DFT results

HSE06+D3 gives COS (space group R3m, no. 160) a calculated band gap of 6.19 eV.
HSE06 gives alpha-quartz GeO2 ((0001)-plane biaxial strain: -1.5%) a calculated smallest direct gap of 5.587 eV, a strain-induced change in total energy of 1.479 meV/atom and an average in-plane stress (tensile positive) of -1.119 GPa. Experimentally, unstrained GeO2 (hexagonal, quartz type, P3121) has a band gap of 6.6 eV.
LDA gives Pt2ZnGa2 (space group P-3m1, no. 164) a calculated band gap of 0.00 eV.
HISS gives CaMgAu2 (space group P4/mmm, no. 123) (+3.6% shear deformation between [100] and [001]) a calculated band gap of 0.00 eV.
PBEsol predicts that In5N3As2 (space group R-3m) has a calculated band gap of 0.00 eV.
r2SCAN+D3(BJ) gives Sc2BrCl5 (space group P1, no. 1) a calculated density of 2.708 g/cc, an average nearest-neighbor distance of 2.506 Å, a cell parameter a of 6.366 Å, a b lattice parameter of 6.425 Å, a lattice constant c of 7.001 Å and an average distance from Br to its 2 nearest neighbors of 2.634 Å.
r2SCAN predicts that YCu2Ga2 (space group I4/mmm, no. 139) has a calculated band gap of 0.00 eV.
HSE06+D3 gives GaBr2I (space group C2/m, no. 12) a mean atomic volume of 41.0 Å3/atom.
PBEsol gives BaCaPdCd (space group R3m) (remark: without LO-TO splitting) a highest optical phonon frequency at Γ of 200 cm-1.
r2SCAN predicts that LuZnPO (space group R-3m) (-1.6% uniaxial strain along [1-100]) (remark: doubtful) has an ε_s of 17.8.
PET-OMat-S (machine-learned potential) predicts that Cu4SnSiS6 (space group Cm, no. 8) ((001)-plane biaxial strain: -3.6%) has a strain-induced change in total energy of 21.13 meV/atom and an average in-plane stress (tensile positive) of -5.156 GPa.
HSE06+D3 gives Zn2Al2Se3Te2 (space group P-3m1, no. 164) a mean atomic volume of 25.1 Å3/atom.
PET-MAD-S 1.6 (machine-learned potential) gives MgHg3SeTe3 (space group R3m) an incompressibility of 41 GPa.
r2SCAN0 gives Hg2Zn3S4Se (space group R3m, no. 160) a calculated band gap of 2.15 eV.
r2SCAN predicts that Li2CaBr4 (space group C2/m, no. 12) has a wavenumber of the lowest-lying optical phonon at the Brillouin zone centre (negative if imaginary) of 42.23 cm-1, an orientationally averaged electronic relative permittivity ε_r,∞ of 2.803 and a n_∞ (orientational average) of 1.674.
PBEsol gives CsNaCdSe2 (space group I-4m2, no. 119) an incompressibility of 21 GPa.